Calculated properties

Task: estimate the DFT (PBEsol) result for magnesium gold gallium selenide (Mg2AuGaSe4) (I-42m) (remark: doubtful).
Answer: mean electronic relative permittivity 7.961 and long-wavelength refractive index (mean over directions) 2.821

Task: estimate the SOGGA result for Hg substituting for In in wurtzite InAs (P63mc) (1 in 18) (remark: doubtful: it includes the strain energy of another functional's geometry).
Answer: substitution energy 1.06 eV

Q: What does N12 give for Zr replacing Ti in TiMo2 intermetallic (I4/mmm) (substituted fraction x = 1/9) (remark: doubtful: it includes the strain energy of another functional's geometry)?
A: The substitution energy is 0.40 eV.

Q: What does DFT-LDA give for Pb replacing Cu in Cu2CdSiS4 (Pmn2_1) (substituted fraction x = 1/8)?
A: The theoretical widest gap near the Fermi level is 1.007 eV and the theoretical gap between filled and empty levels is 0.000 eV.
When undoped Cu2CdSiS4 (wurtz-stannite, Pmn21) is measured, the band gap is 2.45 eV (300 K, indirect).

Task: estimate the vdW-DF2 result for a neutral Sc antisite on the Ge site in Sc3Fe4Ge2Si2 (Immm) (cell size N_atoms = 33) (remark: not the ground state).
Answer: density of states within about 0.4 eV of the Fermi level 0.922 states/eV per atom, spin polarisation near the Fermi level -30.95 %, net spin moment of the cell 15.91 μB and largest spin moment on one atom 1.591 μB

Q: What does MACE-MPA-0 (machine-learned potential) give for a neutral Ta vacancy (site 1 of 3) in Ta3NbC (P-1) (30-atom cell, from the pure elements)?
A: The formation energy is 3.23 eV.

Q: What does hybrid DFT (HSE06) give for a (001) slab of ZrTiSn intermetallic (thickness t ≈ 8 Å (ordered-cell indices), Pb substitution at the outermost Sn sites)?
A: The theoretical band gap is 0.00 eV.

Task: estimate the DFT (r2SCAN) result for the (100) face of Co4Zn intermetallic (I4/m) (8.3 Å thin film).
Answer: density of states within about 0.2 eV of the Fermi level 0.692 states/eV per atom, spin polarisation near the Fermi level -65.46 % and largest spin moment on one atom 2.095 μB

Task: estimate the DFT (r2SCAN) result for a neutral Fr-site vacancy in Fr2NaAsBr6 (Fm-3m) (cell size N_atoms = 40).
Answer: mean outward shift of the defect site's first shell of neighbours 0.056 Å and largest shift of a host atom 0.083 Å

Q: What does DFT (PBEsol) give for As replacing N in cesium bismuth nitride (CsBiN) (C2/m) (substituted fraction x = 1/8)?
A: The substitution energy is 1.22 eV.

Task: estimate the DFT (PBEsol) result for a neutral native Sb interstitial in ordered GaAs0.8Sb0.2 (I-4) (vs. pure elements, 40 atoms/cell).
Answer: formation energy 3.62 eV

Task: estimate the hybrid DFT (HSE06) result for Sc4Ta2BC3 (P1).
Answer: theoretical band gap 0.00 eV

Q: What does BEEF-vdW give for La3Pt9AlB2 (P-3m1)?
A: The density of states within about 0.4 eV of the Fermi level is 0.351 states/eV per atom.

Q: What does DFT (r2SCAN) give for yttrium hafnium zirconium carbide (Y4HfZrC6) (C2/m)?
A: The density is 6.408 g/cm³, the mean distance to the nearest neighbour is 2.426 Å, the lattice constant a is 18.29 Å, the lattice constant b is 3.478 Å, the lattice constant c is 6.014 Å and the β of the conventional cell is 109.2 °.

Q: What does HISS give for a (11-20) slab of potassium copper telluride (KCuTe) (thickness t ≈ 11 Å (ordered-cell indices), Rb substitution at the outermost K sites)?
A: The electron affinity is 1.95 eV.

Q: What does MACE-MPA-0 (machine-learned potential) give for a neutral N-on-C antisite in NaHCN2 (Pbcm) (40-atom cell, from the pure elements)?
A: The formation energy is 1.63 eV.